Within HSE06, a (0 2 3)-oriented monoclinic GeNTe surface (space group C2/m, monoclinic) (terminated by N over a half-occupied layer of Te and N, from the bulk band edges) is found to have an electron affinity (EA) of 3.62 eV.
Within r2SCAN+U, a (10-11)-oriented rhombohedral Cs2KVF6 surface (space group R-3m, rhombohedral) (terminated by a half-occupied layer of K over Cs) is found to have a site-projected magnetic moment of the outermost V atoms of 1.51 μ_B.
Within r2SCAN with HSE06 band edges, Hf vacancy in Ca3HfZr2N6 (space group C2/m) (remark: further charges may be stable) is found to have a (2+/4-) CTL above the VBM of 0.85 eV and a (2+/4-) CTL below the CBM of 0.56 eV.
Within HSE06, the Al-Al pair (Al_C–Al_C) in diamond (carbon) (remark: shallow levels aren't counted) is found to have a highest stable charge state of 1 e and a lowest stable net charge of -2 e.
A Si dopant on a Sb site (Si_Sb) in double perovskite Sr2SmSbO6 was studied in r2SCAN with HSE06 band edges (remark: further charges may be stable), where its zero-phonon line for electron capture in charge state 0 equals 4.00 eV, its relaxation energy E_rel (electron capture, initial charge 0) equals 1.26 eV, its ⟨ħω⟩ (e⁻ capture, initial q = 0) equals 61 meV, its lower bound on the Huang–Rhys factor S for electron capture in charge state 0 equals 20.6, its classical NMP barrier (e⁻ capture, initial charge state 0) equals 1.49 eV and its emission peak energy for radiative electron capture in charge state 0 equals 2.74 eV.
Within r2SCAN, a dilute solid solution of lanthanum in cubic Hf3Zn3N (space group Fd-3m, cubic) (remark: it replaces Hf) is found to have a solution energy E_sol at solute saturation of 1.96 eV and a solute relaxation volume of 12.6 Å³ per solute atom.
Within r2SCAN, a (1 0 1)-oriented tetragonal Zn2InGa2 surface (space group I4/mmm, tetragonal) (terminated by a half-occupied layer of In over Ga) is found to have a γ_surf of 0.66 J/m2.
Within HSE06, orthorhombic Tm(OH)2Cl (space group Pnma, orthorhombic) (remark: 4f levels left out) is found to have a calculated monolayer band gap of 5.79 eV.
Within r2SCAN with HSE06 band edges, a N dopant on an O site (N_O) in trigonal Ag2ScInO4 (space group P-3m1, trigonal) (2d site (1/3, 2/3, 0.41), chemical potentials fixed by the decomposition products) (remark: further charges may be stable) is found to have a formation energy with the Fermi level at midgap of 4.83 eV.
A Li dopant on a Cd site (Li_Cd) in rhombohedral CdSnF6 (space group R-3, rhombohedral) was studied in r2SCAN with HSE06 band edges (remark: further charges may be stable), where its zero-phonon line for electron capture in charge state 0 equals 3.71 eV, its relaxation energy E_rel (electron capture, initial charge 0) equals 2.23 eV, its ⟨ħω⟩ (e⁻ capture, initial q = 0) equals 38 meV, its lower bound on the Huang–Rhys factor S for electron capture in charge state 0 equals 58.9, its classical NMP barrier (e⁻ capture, initial charge state 0) equals 0.24 eV and its emission peak energy for radiative electron capture in charge state 0 equals 1.48 eV.
Within r2SCAN+rVV10 with HSE06 band edges, interstitial Al in Ba3Al3As5 (space group R-3c) (in the growth that favours it most) is found to have a defect formation energy of the +3 charge state for E_F at the valence band edge of -0.33 eV, a defect formation energy of the +2 charge state for E_F at the valence band edge of 0.12 eV, a defect formation energy of the +1 charge state for E_F at the valence band edge of 0.70 eV and a defect formation energy of the 0 charge state for E_F at the valence band edge of 2.08 eV.
Within r2SCAN, a dilute solid solution of hafnium in hexagonal La2Zn6Ge3 (space group P-62m, hexagonal) (remark: it replaces La) is found to have a solution energy E_sol at solute saturation of 1.67 eV and a solute relaxation volume of -15.6 Å³ per solute atom.
Within r2SCAN with HSE06 band edges, an Al dopant on a Mg site (Al_Mg) in chalcopyrite magnesium germanium phosphide (remark: further charges may be stable) is found to have a no. of unpaired electrons for defect charge +1 of 0.00 and a no. of unpaired electrons for defect charge 0 of 1.
Within r2SCAN with HSE06 band edges, Li on Zn's site in Cu2ZnSiTeS3 (space group Cm) (in the growth that favours it most) is found to have a formation energy with the Fermi level at midgap of -0.20 eV.
Within r2SCAN, a (0 0 1)-oriented monoclinic IrSiSe surface (space group P2_1/c, monoclinic) (terminated by Se over Si) is found to have a γ_surf of 1.29 J/m2.
Within r2SCAN, the (001) surface of Na2CN2 (space group C2/m) (ending in Na over N) is found to have a mean of the two principal surface stresses (tension positive) of 0.8 N/m.